compound  case  functional  remark  result
α-cristobalite SiO2(101) with 4.9 single silanols per nm²  band of the Si-O stretch of OH bonded to Si (mixed with the motion of the slab's own bonds; the higher in wavenumber of 2 such; 2 modes per cell) at the reacting site after the step O-H* + HfCl4 → O-HfCl3* + HCl, 1.6 nm² cell  r²SCAN+rVV10  not checked against measurements; the product may have lower forms  IR intensity per cell with the field normal to the surface 18 km/mol
AbA AbA MoSSe bilayer, upper layer Se-Mo-S and lower layer S-Mo-Se (bottom to top)  P⊥ = 2 GPa, sites bottom → top, anions uppercase  r²SCAN+rVV10  not checked against measurements  stacking energy (enthalpy) relative to AbA BcB 126.13 meV per unit cell; interlayer spacing d (between the facing atomic planes) 3.621 Å
Ga vacancy near the interface of SiO₂ on the polar faces of Al₀.₂₅Ga₀.₇₅N  Al₀.₂₅Ga₀.₇₅N (0001̄) N-face against SiO₂, interface 2, 1.2 Å into Al₀.₂₅Ga₀.₇₅N, site bonded to 4 N  HSE06  one site in one model; the defect moves or rebonds away from this site  net magnetic moment (spin only) in charge state -1 2 μ_B; smallest N-N interatomic distance across the vacant site (charge state -1) 2.82 Å; largest Hirshfeld atomic magnetic moment, on N, in charge state -1 0.67 μ_B
protolytic ligand exchange Ir(acac)(CO)₂ + PH₃ → Ir(PH₂)(CO)₂ + Hacac in the gas phase  Hacac: acetylacetone (enol), acac: acetylacetonate  r²SCAN-D4//ωB97X-D3(BJ)  the same calculation in ωB97M-V missed its lab check on transition metals' reaction enthalpies  ΔH_rxn at 298 K 135.6 kJ/mol
the reaction SiBrN(CH3)2* → SiN(CH3)2* + Br* on Mo/Si-terminated tetragonal MoSi2(110)  -  harmonic transition-state theory on rev-vdW-DF2  this method missed its lab check on barriers; the saddle has no imaginary mode on a rigid slab  lg(k_fwd/s⁻¹) at 200 °C 10.5; lg(k_fwd/s⁻¹) at 300 °C 11.1; lg(k_fwd/s⁻¹) at 400 °C 11.6; log10 of the reverse reaction rate per site in s⁻¹ at unit coverages and 300 °C 9.2
amorphous In-Ga-Zn oxide (In:Ga:Zn = 5:1:3)  O atom (bonded to 3 In and 1 Ga; to 2 In and 1 Ga without the defect; 3.52 Å from the defect) at interstitial H (charge -1; as a hydroxyl; nearest metals Zn at 2.6 Å, Zn at 2.6 Å, In at 2.6 Å, In at 2.6 Å and Ga at 2.7 Å)  r2SCAN  not checked against measurements; a learned potential made the glass; metals trap two of the electrons, and in HSE06 such forms are almost never as stable as charge +1; includes a lasting rearrangement of the glass; without the cell's charged background, about 0.2 eV higher per unit of positive charge; with the core hole its sign may differ  initial-state O 1s core-level shift (CLS) from the mean O binding energy in the defect-free film 0.14 eV; defect-induced initial-state shift in the O 1s binding energy of the same atom -0.01 eV
bare bixbyite Sc2O3(111)  ligand transfer O* + CCl4 → O-CCl3* + Cl*, which hands Cl to a top Sc atom (originally bonded to 5 O), 1.67 nm² cell  ωB97M-V//r²SCAN+rVV10  not checked against measurements; the ligand ends on another atom  reaction energy relative to the separated reactants -3.40 eV
amorphous mixed oxide of indium, gallium and zinc in the atomic proportions 3:2:1  Zn atom (bonded to 5 O; 3.52 Å from the defect) at an O vacancy holding two H (charge +2; as one H on metal and a hydroxyl; the missing O was bonded to 2 In, 1 Ga and 1 Zn; nearest metals Zn at 1.8 Å, Ga at 1.9 Å, In at 2.8 Å, In at 2.8 Å and In at 3.2 Å)  r2SCAN  such values missed their lab check; a learned potential made the glass; the sign means little, as η is near 1  ⁶⁷Zn quadrupole coupling C_Q (eQV_zz/h) -11.0 MHz; EFG asymmetry parameter η 0.90